Calculated properties

HSE06 predicts that CaSrGe (Pnma, no. 62) has a calculated electronic band gap of 0.87 eV.
r2SCANh gives ordered TiP2Te0.5Se5.5 (P1, no. 1) a calculated electronic band gap of 1.83 eV.
HSE06 gives PbBe(CO3)2 (C2) a calculated electronic band gap of 5.63 eV.
HSE06 predicts that BiFeO3 (R-3) has a calculated electronic band gap of 4.12 eV.
HSE06 gives MoZnN2 (P63/mmc, no. 194) a calculated electronic band gap of 0.98 eV.
r2SCAN+U predicts that Cu3Sr2O5 (Immm, no. 71) has a calculated electronic band gap of 1.03 eV.
HSE06 gives Li2Al3AsS4 (I-4m2) a calculated electronic band gap of 2.75 eV.
r2SCAN+rVV10 predicts that Na2TeI6 (P312, no. 149) has a calculated electronic band gap of 2.13 eV.